Q: What does r2SCAN+rVV10 give for the reaction C2H2N3* + H2O → triazole + OH* at a full inhibitor layer of 1,2,4-triazole (bound by triazole + OH* → C2H2N3* + H2O; 3.4 per nm²) on amorphous SiO2 with 4.1 OH per nm² (1.45 nm² cell) (remark: one patch of a glass that a learned potential made; the slab has a lower form)?
A: The H–N separation at the saddle point for the bond that forms is 1.20 Å, the O–Si separation at the saddle point for the bond that forms is 1.78 Å, the O–H separation at the saddle point for the bond that breaks is 1.27 Å, the N–Si separation at the saddle point for the bond that breaks is 1.87 Å, the TS imaginary frequency (lower bound) is 805 1/cm and the ΔZPE‡ relative to the separated reactants is 0.02 eV.

Task: estimate the r2SCAN+rVV10 result for the reaction C3H4F3S* → C3H3F3 + S* + H* at a full inhibitor layer of CF3C2H4SH (bound by CF3C2H4SH + NH2* → C3H4SF3* + NH3; 3.4 per nm²) on amorphous Si3N4 with 4.3 NH2 and 4.3 NH per nm² (1.16 nm² cell) (remark: one patch of a glass that a learned potential made; the slab has a lower form).
Answer: H–N separation at the saddle point for the bond that forms 1.15 Å, S–C separation at the saddle point for the bond that breaks 2.22 Å, C–H separation at the saddle point for the bond that breaks 1.66 Å, TS imaginary frequency (lower bound) 503 1/cm and ZPE contribution to the barrier height -0.14 eV

Q: What does r2SCAN+rVV10 give for the reaction O-H* + O-Hf(NEt2)3* → (O)2Hf(NEt2)2* + HNEt2 (later ligand exchange; following O-H* + Hf(NEt2)4 → O-Hf(NEt2)3* + HNEt2; the grafted Hf is bonded to two O of the surface) on hydroxylated m-HfO2(-111) with 2.3 terminal and 2.3 bridging OH groups per nm² (A = 1.31 nm² per surface cell)?
A: The TS distance between the H and N atoms that become bonded is 1.37 Å, the transition-state interatomic distance of the O–H bond broken in the reaction is 1.21 Å, the TS bond length of the shorter of the two Hf–N bonds that are cleaved is 2.20 Å, the transition-state interatomic distance of the Hf–N bond broken in the reaction, larger of two values is 3.67 Å and the lower bound on ν_imag at the transition state is 1004 1/cm.

Q: What does r2SCAN+rVV10 give for the reaction Si-H* + SiH(NMe2)3 → Si-SiH(NMe2)2* + HNMe2 (ligand exchange on a hydrogen-ended surface) on Si(100) (2×1) surface with two H per dimer, one on each dimer atom (A = 1.18 nm² per surface cell)?
A: The TS distance between the H and N atoms that become bonded is 1.02 Å, the TS distance between the two Si atoms that become bonded is 2.80 Å, the transition-state interatomic distance of the Si–H bond broken in the reaction is 2.51 Å, the transition-state interatomic distance of the Si–N bond broken in the reaction is 1.99 Å and the lower bound on ν_imag at the transition state is 47 1/cm.

Task: estimate the r2SCAN+rVV10 result for the reaction C6H6N* + H2 → aniline + H* at a full inhibitor layer of aniline (bound by aniline + OH* → C6H6N* + H2O; 2.3 per nm²) on hydroxylated m-ZrO2(-111) with 4.5 × 10¹⁴ bridging OH/cm² (A = 1.33 nm² per cell).
Answer: H–N separation at the saddle point for the bond that forms 1.30 Å, H–Zr separation at the saddle point for the bond that forms 2.26 Å, transition-state distance of the cleaved H-H bond 1.00 Å and TS imaginary frequency (lower bound) 888 1/cm

Q: What does r2SCAN+rVV10 give for the reaction Hf(OiPr)4 → C12H27HfO4* + H* (by C-H scission, with the H going to the surface's N; Hf(OiPr)4 = tetraisopropoxohafnium) on bare TiN(100) slab (A = 1.78 nm² per cell)?
A: The H–N separation at the saddle point for the bond that forms is 1.22 Å, the C–H separation at the saddle point for the bond that breaks is 1.55 Å and the TS imaginary frequency (lower bound) is 1058 1/cm.

Task: estimate the r2SCAN+rVV10 result for the reaction NH2* → NH* + H* (decomposition of an adsorbed fragment; the group's H moves to a surface N atom that is three or more bonds from its site, and its N atom bonds to a surface Al atom that is two bonds from its site) at two bonded surface atoms (Al-NH2 and N-H) on otherwise clean AlN(11-20) (in-plane supercell area of 1.07 nm²).
Answer: saddle-point distance R(H···N) of the bond formed in the reaction 1.15 Å, saddle-point distance R(N···Al) of the bond formed in the reaction 2.10 Å, saddle-point distance R(N···H) of the bond broken in the reaction 1.49 Å and lower bound on the magnitude of the TS imaginary frequency 717 1/cm